Computed values

According to PBEsol, CoMnS4V (Cm) has a mixing energy relative to CoV2S4 and CoMn2S4 in the C2/m structure of -17.35 meV per atom, a Poisson's ratio (Voigt–Reuss–Hill average) of 0.230, a polycrystalline P-wave velocity of 6.849 km s⁻¹, a transverse elastic wave velocity in the polycrystal of 4.056 km s⁻¹ and an elastic Debye temperature θ_D of 564.3 K.